Calculated properties

YSc5Ga2O2 [Amm2] by r²SCAN => K0 99 GPa
As [No. 14] by r²SCAN+D3(BJ) => K0 32 GPa; vs measured: As (R-3m): bulk modulus 63.1 GPa (298 K)